Computed values

1. TlPt2S3 (space group P-3m1): r²SCAN shear modulus 20.6 GPa, Young's modulus 51.7 GPa, Poisson ratio 0.26, density 8.56 g/cm³, hydrostatic bulk modulus 24.9 GPa, universal anisotropy index 3.5
2. Ni4Sn3Sb (space group Pmm2): r²SCAN shear modulus 59.0 GPa, Young's modulus 153 GPa, Poisson ratio 0.30, density 8.71 g/cm³, hydrostatic bulk modulus 127 GPa, universal anisotropy index 0.57
3. Y3MgAl8 (space group R3m): r²SCAN shear modulus 43.0 GPa, Young's modulus 109 GPa, Poisson ratio 0.27, density 3.55 g/cm³, hydrostatic bulk modulus 80.9 GPa, universal anisotropy index 0.50
4. CaAgZn2Ga2 (space group P-3m1): r²SCAN shear modulus 34.3 GPa, Young's modulus 87.2 GPa, Poisson ratio 0.27, density 6.14 g/cm³, hydrostatic bulk modulus 60.9 GPa, universal anisotropy index 0.59
5. Fe5W(PO4)6 (space group P1): r2SCAN+U shear modulus 44.8 GPa, Young's modulus 121 GPa, Poisson ratio 0.36, density 3.87 g/cm³, hydrostatic bulk modulus 138 GPa, universal anisotropy index 0.84
6. MgAl2SnO6 (space group R3): r²SCAN shear modulus 118 GPa, Young's modulus 297 GPa, Poisson ratio 0.26, density 5.01 g/cm³, hydrostatic bulk modulus 201 GPa, universal anisotropy index 0.22
7. LaAg2Au4 (space group I4/mmm): r²SCAN shear modulus 25.4 GPa, Young's modulus 70.6 GPa, Poisson ratio 0.39, density 13.4 g/cm³, hydrostatic bulk modulus 107 GPa, universal anisotropy index 0.72
8. ZnFeSnF6 (space group C2): r2SCAN+U shear modulus 19.4 GPa, Young's modulus 52.3 GPa, Poisson ratio 0.35, density 4.54 g/cm³, hydrostatic bulk modulus 56.9 GPa, universal anisotropy index 1.1
9. SmPdAl (space group Pnma): r²SCAN shear modulus 31.6 GPa, Young's modulus 85.5 GPa, Poisson ratio 0.35, density 7.65 g/cm³, hydrostatic bulk modulus 97.5 GPa, universal anisotropy index 0.60
10. CuSeO4·H2O (space group P-1): r²SCAN shear modulus 25.8 GPa, Young's modulus 64.0 GPa, Poisson ratio 0.24, density 3.86 g/cm³, hydrostatic bulk modulus 35.0 GPa, universal anisotropy index 1.7
11. Sc2RhCuGa4 (space group Amm2): r²SCAN shear modulus 60.5 GPa, Young's modulus 155 GPa, Poisson ratio 0.28, density 6.87 g/cm³, hydrostatic bulk modulus 117 GPa, universal anisotropy index 0.68
12. Sc2Ir3Sn2 (space group R3m): r²SCAN shear modulus 78.6 GPa, Young's modulus 203 GPa, Poisson ratio 0.29, density 11.7 g/cm³, hydrostatic bulk modulus 164 GPa, universal anisotropy index 0.01
13. ScRuRhSi2 (space group I-4m2): r²SCAN shear modulus 87.0 GPa, Young's modulus 224 GPa, Poisson ratio 0.29, density 6.53 g/cm³, hydrostatic bulk modulus 177 GPa, universal anisotropy index 0.32
14. PtP2S6 (space group C2): r2SCAN+rVV10 shear modulus 19.7 GPa, Young's modulus 49.2 GPa, Poisson ratio 0.25, density 4.00 g/cm³, hydrostatic bulk modulus 26.3 GPa, universal anisotropy index 5.6
15. Ti6Al7 (space group R-3m): r²SCAN shear modulus 97.1 GPa, Young's modulus 227 GPa, Poisson ratio 0.17, density 3.79 g/cm³, hydrostatic bulk modulus 115 GPa, universal anisotropy index 0.06
16. C20H20Cl2MnN4O2 (space group P-1): r2SCAN+rVV10 shear modulus 5.7 GPa, Young's modulus 15.4 GPa, Poisson ratio 0.34, density 1.66 g/cm³, hydrostatic bulk modulus 13.2 GPa, universal anisotropy index 17